DFT results

[HSE06] ordered TiSe1.5S0.5 (space group Pm, monoclinic): calculated electronic band gap = 0.0 eV
[r2SCAN] Mg6Pd2Bi (space group Immm, orthorhombic): intraband plasma frequency = 3.93 eV, vF,rms = 6.30 ×10⁵ m/s, product of electrical resistivity ρ and carrier mean free path λ = 21.6 ×10⁻¹⁶ Ω m², minimum plasma frequency = 3.67 eV, largest intraband plasma frequency = 4.33 eV, product of resistivity and electron mean free path along the most favourable axis = 18.5 ×10⁻¹⁶ Ω m²
[r2SCAN+rVV10 shifted to the HSE06 gap] C16H15ClN4O2 (space group P-1, triclinic): calculated blueshift of the absorption onset from the bandgap = 0.00 eV, threshold energy for direct absorption of 10 per micrometer = 2.75 eV, linear absorption coefficient (direct transitions, 589 nm) = 0.00 per μm, photovoltaic efficiency limit of a 0.5 μm film from direct optical transitions = 6.8 %
[r2SCAN] ZrPdAl (space group P-62m, hexagonal): free-carrier plasma energy without interband screening = 2.79 eV, lowest of the three principal unscreened plasma energies = 1.11 eV, lowest plasmon frequency = 15.83 eV, solar absorptivity of the opaque material = 43 %, VLT (10 nm film) = 18 %, energy width ΔE of the hyperbolic window = 0.24 eV
[r2SCAN+rVV10] C14H12FeN2O6 (space group C2/c): in-plane electron effective mass = 6.4 m_0, electron effective mass mn* (density of states) = 6.6 m_0, Nc at 300 K = 4.3e+20 cm⁻³, E(next same-spin CB) − E(lowest CB) = 0.00 eV, mdh* = 17 m_0, NV (300 K) = 1.8e+21 cm⁻³
[r2SCAN] Ba2Pd7 (space group R-3m, rhombohedral): Ba 5p electron count per atom (filled states) = 6.0, occupied Ba 5p band center relative to the Fermi level = -13.00 eV, Pd 4d electron count per atom (filled states) = 9.4, occupied Pd 4d band center relative to the Fermi level = -2.30 eV
[r2SCAN] LiSnO(AsO4) (space group C2/c, monoclinic): conduction-band effective mass = 0.38 m_0
[r2SCAN] ScNi2Pt (space group P4/mmm, tetragonal): average Bader charge of Sc = 1.59 e, average Bader charge of Ni = -0.21 e, average Bader charge of Pt = -1.16 e
[r2SCAN] HfCu (space group P4/nmm, tetragonal): average QTAIM atomic volume of Hf = 16.9 Å^3, average QTAIM atomic volume of Cu = 15.8 Å^3
[r2SCAN] IrB (space group P4/nmm, tetragonal): density of states at the Fermi level = 0.29 per eV per atom
[r2SCAN] Sc2NiAu3 (space group P4mm, tetragonal): real part of the dielectric constant at a wavelength of 633 nm = 11, imaginary part of the relative permittivity at 633 nm = 13
[r2SCAN+rVV10] BiMnSe2 (space group R-3m, rhombohedral): ρ × λ (worst axis) = 26.3 ×10⁻¹⁶ Ω m², degree of spin polarization of the current = 14 %
[r2SCAN] YScCuGa (space group F-43m): Y 4d electron count per atom (filled states) = 2.3, occupied Y 4d band center relative to the Fermi level = -2.25 eV, Sc 3d electron count per atom (filled states) = 1.7, occupied Sc 3d band center relative to the Fermi level = -1.79 eV, Cu 3d electron count per atom (filled states) = 9.7, occupied Cu 3d band center relative to the Fermi level = -3.12 eV
[r2SCAN+rVV10] InAlS2 (space group C2/c): first-neighbor distance r(Al–S) = 2.25 angstrom, first-neighbor distance r(In–S) = 2.94 angstrom
[r2SCAN+rVV10] CsSc2Br6 (space group C2/m): average Bader charge of Cs = 0.88 e, average Bader charge of Sc = 1.76 e, average Bader charge of Br = -0.73 e
[r2SCAN] La2RuCuZn (space group P21/m): first-neighbor distance r(Cu–Zn) = 2.44 angstrom, first-neighbor distance r(Ru–Cu) = 2.56 angstrom, first-neighbor distance r(La–Ru) = 2.76 angstrom
[r2SCAN] Ca6Ge2ON (space group Fm-3m, cubic): calculated electronic band gap = 0.0 eV
[HSE06] MnNb2O6 (space group C2/m, monoclinic): calculated electronic band gap = 3.8 eV
[r2SCAN] Ba3Al2SnSi (space group Imm2, orthorhombic): reflectivity for light of wavelength 450 nm = 45 %, reflectivity for light of wavelength 550 nm = 41 %, reflectivity for light of wavelength 633 nm = 40 %, reflectivity for light of wavelength 650 nm = 41 %
[r2SCAN] Nb2WMo8 (space group C2/m, monoclinic): average QTAIM atomic volume of Nb = 15.0 Å^3, average QTAIM atomic volume of W = 16.9 Å^3, average QTAIM atomic volume of Mo = 16.2 Å^3
[r2SCAN] TaFeRh2 (space group P4/mmm, tetragonal): mean ε2 over 800–2500 nm (interband only, no Drude term) = 19
[r2SCAN+rVV10] Sr3SnN (space group Pm-3m): imaginary part of the interband dielectric function at 3 eV = 5.1, imaginary part of the interband dielectric function at 5 eV = 4.3
[HSE06] Na3Fe2O6 (space group C2, monoclinic): calculated electronic band gap = 1.9 eV
[r2SCAN] Ba2Ag2In (space group Immm, orthorhombic): elastic stiffness constant C11 = 58.4 GPa, elastic stiffness constant C12 = 29.9 GPa, elastic stiffness constant C13 = 24.0 GPa, elastic stiffness constant C22 = 38.8 GPa, elastic stiffness constant C23 = 23.8 GPa, elastic stiffness constant C33 = 50.3 GPa